Calculated properties

Calculations on a Cu5Pt4Ge(001) slab [P-1] (slab thickness = 11.5 Å) with DFT (r2SCAN) yield a calculated E_gap of 0.0 eV.

Calculations on the (010) surface of NaHClBr [Cm] (8.8 Å film) with GW (G₀W₀@r2SCAN) (remark: doubtful) yield a calculated E_gap of 8.2 eV.

With r2SCAN+rVV10, we obtain for a wurtzite LiBr(10-10) slab (slab thickness = 10.7 Å) a calculated E_gap of 5.7 eV. As measured, bulk LiBr (NaCl structure, Fm-3m) has a band gap of 7.95 eV.

With HISS, we obtain for a MoV10(001) slab [C2/m] (slab thickness = 16.8 Å) a calculated E_gap of 0.0 eV.

Calculations on Cu3LiCl4 [I-42m] with GFN1-xTB (tight binding) yield a calculated E_gap of 2.3 eV.

Calculations on a GaBa(11-20) slab [P63/mmc] (slab thickness = 16.8 Å) with HSEsol yield a calculated E_gap of 0.0 eV.

With HSE06@PBE, we obtain for a theta-Al2O3(100) slab (slab thickness = 22.9 Å) a calculated E_gap of 6.2 eV. Experiment gives bulk Al2O3 (θ, C2/m) a band gap of 7.4 eV.

With DFT (r2SCAN), we obtain for NbTaLa2O8 [C2] a calculated E_gap of 4.2 eV.